Computed values

| Formula | Symmetry | Case | Theory | Remark | Isotropic ¹⁷⁷Hf hyperfine coupling a [MHz] | Axial ¹⁷⁷Hf hyperfine coupling b (A∥ = a + 2b) [MHz] |
|---|---|---|---|---|---|---|
| ferroelectric orthorhombic HfO2 | - | N-for-O substitution neighboring a C-for-O substitution, charge 0, spin 1/2, on the O site with 4 Hf at a mean 2.18 Å and the O site with 4 Hf at a mean 2.18 Å, about C1 symmetry, nucleus: Hf with 6 O at 2.03 to 2.38 Å and 1 C at 2.57 Å, 2.57 Å from the atom with the most spin | HSE | the electron may be partly the host's own; the isotropic part lacks core polarization | 36.1 | 6.52 |
| ordered Hf0.5Zr0.5O2 | No. 7 | O vacancy neighboring a Sc-for-Hf substitution, polar orthorhombic phase, Hf and Zr in alternate (001) planes, charge +2, spin 1/2, on the O site with 2 Hf and 1 Zr at a mean 2.11 Å, about C1 symmetry, nucleus: Hf with 7 O at 2.06 to 2.26 Å, 3.16 Å from the atom with the most spin | PBEsol on HSE06 geometries | the isotropic part lacks core polarization | -2.08 | 0.50 |